free sheet of graphene, recoil ejection of C from the surface, topmost C atom kicked along the outward surface normal, bonded by 3 C-C bonds, 3.91 nm² supercell, T = 0 K | r2SCAN molecular dynamics (remark: this method missed its lab check on differences between elements' cohesive energies) | minimum recoil kinetic energy needed to escape the surface 20.8 eV | recoil threshold energy normalised by the frozen-atom removal energy 1.35
initially clean Mo(100) with 10.1 S atoms added per nm², recoil ejection of Mo from the surface, out-of-plane outward kick to Mo, surface bonds 9 Mo-Mo and 4 Mo-S, 1.56 Å below the highest atom, 0.79 nm² cell, T 0 K | r2SCAN molecular dynamics (remark: this method missed its lab check on differences between elements' cohesive energies; it probably has to squeeze past another atom) | minimum recoil kinetic energy needed to escape the surface 10.8 eV | recoil threshold energy normalised by the frozen-atom removal energy 1.48
hydroxylated monoclinic HfO2(001), with 7.6 bridging OH per nm², then modified (added HF: 5.7 per nm²), recoil ejection of HfF from the surface, kick away from the surface along its normal, on HfF as a whole, 5 Hf-O and 1 Hf-F anchoring bonds, Hf 1.93 Å below the topmost atom, 1.06 nm² cell, 0 K | r2SCAN molecular dynamics (remark: not checked against measurements; may be off, as the trajectory didn't conserve energy well; it passes close to another atom; the threshold for a recoil of one of its atoms alone could be quite different) | threshold recoil energy at which the Hf leaves as HfF₂(OH)₂(OH₂) 12.7 eV
rearranged form of fluorinated wurtzite ZnO(10-10), with F, recoil ejection of ZnF from the surface, kick along the outward normal to the group ZnF as a whole with ligands that it shared with its neighbours, which has 3 Zn-F, 1 Zn-O and 1 F-Zn bonds to the surface and whose Zn lies 1.34 Å below the highest atom, 1.34 nm² cell at 0 K | r2SCAN molecular dynamics (remark: not checked against measurements; may be off, as the trajectory didn't conserve energy well; it passes close to another atom; the threshold for a recoil of one of its atoms alone could be quite different) | threshold recoil energy at which the Zn leaves as ZnF₂ 6.03 eV
H-Si(100)(2×1) with one Si-H bond on each dimer atom, recoil ejection of H from the surface, kick 50° from the outward normal at a random open azimuth to the outermost H, which has 1 H-Si bond to the surface, 1.18 nm² cell at 0 K | r2SCAN molecular dynamics (remark: this method missed its lab check on differences between elements' cohesive energies; a weaker kick sends it skimming sideways, and might free it in the end) | minimum recoil kinetic energy needed to escape the surface 4.59 eV | recoil threshold energy normalised by the frozen-atom removal energy 1.31
clean TiN(100) after replacing N with 2 O at 8.4 nm⁻², recoil ejection of O from the surface, PKA: O with 3 O–Ti bonds to the surface, depth from topmost atom: 0.21 Å, direction: outward normal, cell: 0.71 nm², temperature: 0 K | r2SCAN molecular dynamics (remark: not checked against measurements) | minimum recoil kinetic energy needed to escape the surface 11.1 eV | recoil threshold energy normalised by the frozen-atom removal energy 1.21